## LiBaBi (space group P4/nmm), (100) surface, 14.9 Å film
WC results
remark: doubtful: it includes the strain energy of another functional's geometry
surface energy: 0.7 J/m2

## ScAuZnIn (space group F-43m), (110) surface, 9.4 Å film
HSE06 results
remark: doubtful: it includes the strain energy of another functional's geometry
surface energy: 0.9 J/m2